DFT results

At the PBEsol level, InGaPSb (Pmn21) shows a mass per unit volume of 5.281 g/cc, an average distance from each atom to its closest neighbor of 2.486 angstrom, a lattice parameter a of 4.192 angstrom, a length of lattice vector b of 8.555 angstrom, a c-axis length of 5.913 angstrom and an average distance from the P site to its 4 nearest neighbors of 2.457 angstrom.

According to PBE, spinel cadmium aluminum oxide has a mass per unit volume of 5.027 g/cc, an average distance from each atom to its closest neighbor of 1.987 angstrom, a lattice parameter a of 8.475 angstrom and an average distance from the Al site to its 6 nearest neighbors of 1.962 angstrom.